First-principles data

Mn2P2As3Br2Cl in Cm by rev-vdW-DF2 → formation energy per atom -0.25 eV atom⁻¹
WC-type ZrS(11-20) surface in P-6m2, film thickness 3.5 Å by DFT-PBEsol (remark: doubtful: it includes the strain energy of another functional's geometry) → surface formation energy 1.57 J/m^2